- substrate-free ZrO2 film 2 cation layers thick, cut parallel to the (100) plane of the antipolar Pbca crystal, indices defined for lattice constants 10.1, 5.3, 5.1 Å, nothing adsorbed: one-shot HSE06 on r²SCAN+rVV10 orbitals and geometries (remark: not checked against measurements; it may have no barrier to the lower form; only metastable) surface energy (mean of both faces) 1.59 J/m2, energy relative to the bulk monoclinic (P21/c) phase 1380.0 meV per cation
- Ni (3 5 4) in Fm-3m, off-cut from (111), not reconstructed: r²SCAN+rVV10 on rescaled PBEsol geometries (remark: not checked against measurements) surface energy 2.71 J/m2; vs experiment: Ni (Fm-3m): mean surface energy = 2.28 J/m² (crystal-vapor)
- a free-standing (001) film of 6 cation layers cut from tetragonal (P42/nmc) Hf0.5Zr0.5O2, indexed on a 3.6 × 3.6 × 5.2 Å cell, Hf and Zr in alternate planes, bare: PBEsol on r²SCAN+rVV10 geometries (remark: not checked against measurements; it may have no barrier to the lower form; only metastable) surface energy (mean of both faces) 1.40 J/m2, energy relative to the bulk monoclinic (P21/c) phase 478.6 meV per cation, magnitude of the difference between its faces' vacuum levels 0.00 eV
- freestanding HfO2 membrane with (001) faces and 8 cation layers, derived from the tetragonal P42/nmc polymorph, orientation given for a 3.6 × 3.6 × 5.2 Å bulk cell, top and bottom each with 2 × (O exchanged for 2 F) per 25 Å²: LDA on r²SCAN+rVV10 geometries (remark: not checked against measurements; it may have no barrier to the lower form; only metastable) surface energy (mean of both faces, relative to the crystal and free HF and H2O at 0 K) -0.95 J/m2, energy relative to the bulk monoclinic (P21/c) phase and free HF and H2O at 0 K -73.8 meV per cation, energy change from the bare film (per O replaced by 2 F, taking up HF and giving off H2O, negative if favorable) -2.146 eV
- Co (20-21) in P63/mmc, unreconstructed stepped surface, (10-10) terraces with closely spaced top two planes, PBEsol minimum-energy edge termination with 8-fold coordinated Co as its least coordinated atom: GGA-PBEsol (remark: not checked against measurements) surface energy 2.86 J/m2; vs experiment: Co (phase not stated): mean surface energy = 2.282 J/m² (high temperature, printed temperature unit doubtful)
- TiN (2 2 3) in Fm-3m, Ti-terminated (111) terraces with unreconstructed steps, PBEsol-preferred edge termination at μ halfway between the pure-element limits, least-coordinated atom N with 3 neighbours, N-rich by 1.3 atoms per period relative to bulk plus terraces: LDA on rescaled PBEsol geometries (remark: not checked against measurements) surface energy (chemical potentials midway between the pure elements' limits) 3.87 J/m2